Calculated properties

| Formula | Space group | System | Functional | Result |
|---|---|---|---|---|
| defect chalcopyrite CdAl2Te4 | I-4 | - | r²SCAN+rVV10 | pressure derivative of the highest mode frequency 9.6 cm-1/GPa; Gruneisen parameter of the highest phonon mode 0.95; γ$_{min}$ for phonon modes with ω ≥ 50 cm-1 0.0; volumetric elastic modulus 33 GPa |
| olivine-type MgCoSiO$_4$ | - | at 600 kelvin | r²SCAN+U | κ$_L$ along a in a single 100 nm grain 2.2 W/m-K; lattice thermal conductivity along the b axis within a single 100 nm grain 3.8 W/m-K; lattice thermal conductivity κ$_L$ of an individual 100 nm crystallite along the c axis 4.1 W/m-K |
| spinel CuAl$_5$S$_8$ | - | - | r²SCAN | centroid of the Cu-projected phonon DOS 133 1/cm; centroid of the Al-projected phonon DOS 291 1/cm; centroid of the S-projected phonon DOS 279 1/cm |
| DyAgSe2 | P212121 | - | r²SCAN | frequency of the highest polar LO mode 208 1/cm |
| Cd$_8$Te$_7$Se | F$\bar{4}$3m | - | r²SCAN | slope of the CB edge energy vs. temperature at T = 300 K in a fixed cell -0.10 meV/K; ZPR_c at fixed lattice constants -16 meV; fixed-lattice ΔE$_{CBM}$(300 K) -41 meV |
| Ba$_4$NiO$_6$ | R$\bar{3}$c | - | r²SCAN+U | mean atomic volume 16.9 Å³/atom |
| AgCrSnSe$_3$ | Cmcm | - | r²SCAN | phonon cutoff frequency 276 1/cm |
| Li$_4$NpO$_5$ | I4/m | - | r²SCAN | centroid of the Li-projected phonon DOS 332 1/cm; centroid of the Np-projected phonon DOS 169 1/cm; centroid of the O-projected phonon DOS 382 1/cm |
| C10H10BaO8S2 | C2/c | - | HSE06 | ion-clamped dielectric constant 2.82; RI 1.68; refractive index anisotropy (Δn) 0.108; R (below E$_g$) 0.064; clamped-ion polarisability 29.0 Å³ per formula unit |
| scheelite-type YVO$_4$ | - | at 600 kelvin | r²SCAN | 100 × F$_{cubic}$/F$_{harmonic}$ at classical thermal displacements 20; four-phonon share of heat-carrying phonon scattering in per cent 7; off-diagonal contribution to lattice thermal conductivity in percent 16 |
| ZnAl2S4 | I-4 | at 300 K | r²SCAN | phonon frequency below which 50% of the heat is carried for a grain size of 100 nm 71 1/cm; phonon frequency below which 90% of the heat is carried for a grain size of 100 nm 140 1/cm |
| CuNbTe$_2$ | P2$_1$/m | - | r²SCAN | rms displacement of Cu along the a axis at 298 K 0.112 Å; RMS atomic displacement (Cu, b axis, 298 K) 0.098 Å; r.m.s. amplitude of thermal vibration of Cu along the c-axis at T = 298 K 0.100 Å; rms displacement of Nb along the a axis at 298 K 0.074 Å; RMS atomic displacement (Nb, b axis, 298 K) 0.098 Å; r.m.s. amplitude of thermal vibration of Nb along the c-axis at T = 298 K 0.070 Å |
| Mg5MnSe6 | C2/m | - | r²SCAN | rms displacement of Se along the a axis at 298 K 0.088 Å; RMS atomic displacement (Se, b axis, 298 K) 0.087 Å; r.m.s. amplitude of thermal vibration of Se along the c-axis at T = 298 K 0.088 Å |
| MgZr(BO3)2 | R-3 | at 600 K | r²SCAN | phonon frequency below which 50% of the heat is carried 101 1/cm; phonon frequency below which 90% of the heat is carried 296 1/cm |
| BaSr$_3$Zr$_4$O$_{12}$ | Pm | holes | r²SCAN + spin-orbit coupling | thermoelectric power at 900 K and a carrier density of 1e+18 cm⁻³ 881 μV K⁻¹; thermoelectric power at 900 K and a carrier density of 1e+19 cm⁻³ 683 μV K⁻¹; thermoelectric power at 900 K and a carrier density of 1e+20 cm⁻³ 485 μV K⁻¹; thermoelectric power at 900 K and a carrier density of 1e+21 cm⁻³ 287 μV K⁻¹ |
| orthorhombic FeSi$_2$ | - | - | r²SCAN | frequency of the highest polar LO mode 516 1/cm |